Computed values

r2SCAN+rVV10 run on Zn2CaAs2 in P4/nmm, #129 finished: reflectance at 589 nm = 42.51 %, refractive index at 589 nm = 3.356, extinction coefficient at 589 nm = 2.092, refractive index at 193 nm = 1.186, extinction coefficient at 193 nm = 1.894
r²SCAN run on Al2Ag5 in I4/mmm, #139, at a pressure of 2.5 GPa finished: reflectance at 589 nm = 66.95 %, refractive index at 589 nm = 1.718, extinction coefficient at 589 nm = 3.662, refractive index at 193 nm = 1.000, extinction coefficient at 193 nm = 1.304